Computed values

DFT-PBEsol run on Mg2AgGaSe4 (I-42m) finished: bulk modulus K = 53 GPa
DFT-r2SCAN run on CuPd2 (I4/mmm) finished: bulk modulus K = 178 GPa
DFT-PBEsol run on Ca4N2ClI (R-3m) finished: bulk modulus K = 60 GPa
MACE-MPA-0+D3(BJ) (machine-learned potential) run on InGa3SbAs3 (Pm) finished: bulk modulus K = 60 GPa
DFT-PBEsol run on Ba5SrO2S4 (C2/m) finished: bulk modulus K = 53 GPa
PET-OMat-S (machine-learned potential) run on SrLa2Se3 (P-3m1) finished: bulk modulus K = 55 GPa
DFT-PBEsol run on InAl3As4 (I4/mmm) finished: bulk modulus K = 84 GPa
PET-OMat-S+D3(BJ) (machine-learned potential) run on VNO5 (P4/nmm) finished: bulk modulus K = 78 GPa
PET-MAD-S 1.6 (machine-learned potential) run on Cs2LiOCl (P4/mmm) finished: bulk modulus K = 26 GPa
DFT-PBEsol run on ZnCdAt4 (I-4), 1 + 1 superlattice finished: bulk modulus K = 10 GPa
MACE-MPA-0 (machine-learned potential) run on ZnInGaS4 (I-4) finished: bulk modulus K = 43 GPa
DFT-r2SCAN run on Al4C2SSe (I-4) finished: bulk modulus K = 116 GPa